r²SCAN run on tetragonal GeMg4Si (P4/mmm, #123) finished: net magnetization = 0.00 μB/atom